With r2SCAN, we obtain for Sn4AlPt15 (space group P4/mmm) a ΔE_f of -0.5 eV atom⁻¹.

With r2SCAN, we obtain for ScTa3C4 (space group Cmmm) a ΔE_f of -0.8 eV atom⁻¹.